Cs1 S3 Ta1 (Cmc2$_1$) by r²SCAN+rVV10 -> E$_f$ -1.37 eV/atom
Al1 Mg1 N4 Nb1 W1 (Pmma) by DFT-r2SCAN -> E$_f$ -1.24 eV/atom
Tc4 W1 (I4/m) by DFT-r2SCAN -> E$_f$ 0.12 eV/atom
Hf1 N2 Sn1 (R3m) by r²SCAN+rVV10 -> E$_f$ -0.84 eV/atom
Ni1 Pd1 (P$\bar{6}$m2) by DFT-r2SCAN -> E$_f$ 0.11 eV/atom
Cr2 Ru1 S5 (P$\bar{1}$) by r²SCAN+rVV10 -> E$_f$ -0.76 eV/atom
C2 Pt1 S2 Sr5 (Cm) by DFT-r2SCAN -> E$_f$ -1.17 eV/atom
Ba2Al2Te5 (Pc) by DFT-r2SCAN -> E$_f$ -1.27 eV/atom
B1 Be2 N1 O6 (Ama2) by r²SCAN+rVV10 -> E$_f$ -1.97 eV/atom
Y$_2$O$_2$(CN$_2$) (yttrium oxide carbodiimide) (Immm) by DFT-r2SCAN -> E$_f$ -2.34 eV/atom
Hf1 Ru3 (Pm$\bar{3}$m) by DFT-r2SCAN -> E$_f$ -0.20 eV/atom
Fe3 I5 Te1 (Cm) by r²SCAN+U+rVV10 -> E$_f$ -0.24 eV/atom
Fe3 O6 Sr2 Te1 (I4/mmm) by DFT-r2SCAN -> E$_f$ -2.05 eV/atom
CsRbCu4F12 (Pmn21) by r²SCAN+rVV10 -> E$_f$ -2.16 eV/atom
Mg1 Na3 O5 Ta1 (P$\bar{1}$) by r²SCAN+rVV10 -> E$_f$ -2.63 eV/atom
CuFeSi2N4 (Pc) by r²SCAN+rVV10 -> E$_f$ -0.74 eV/atom